First-principles data

At the ωB97X-D3(BJ) level, gaseous AsH(OiPr)2⁻ (doublet, anion of: diisopropoxyarsine) shows a ZPVE of 5.495 eV.
At the ωB97X-D3(BJ) level, gaseous La(OEt)3⁻ (doublet, anion of: triethoxolanthanum) shows a ZPVE of 5.634 eV.
According to ωB97X-D3(BJ), gaseous Fe(cod) (name: (1,5-cyclooctadiene)iron) has a ZPVE of 4.932 eV.
According to ωB97X-D3(BJ), gaseous MgCp(iPr)⁻ (doublet, anion of: (cyclopentadienyl)(isopropyl)magnesium) (remark: the ion is at best metastable) has a ZPVE of 4.758 eV.
According to ωB97X-D3(BJ), gaseous Ti(OtBu)4⁺ (doublet, cation of: tetrakis(tert-butoxo)titanium) has a ZPVE of 13.757 eV.
According to ωB97X-D3(BJ), gaseous VCl3(OtBu)⁻ (triplet, anion of: (tert-butoxo)trichlorovanadium) has a ZPVE of 3.531 eV.
At the ωB97X-D3(BJ) level, gaseous TeCl(NEt2)⁺ (doublet, cation of: chloro(diethylamido)tellurium) (remark: the ion is at best metastable) shows a ZPVE of 3.840 eV.
At the ωB97X-D3(BJ) level, gaseous SbCl3(thf)⁻ (doublet, in loosely held pieces, anion of: trichloro(tetrahydrofuran)antimony) shows a ZPVE of 3.308 eV.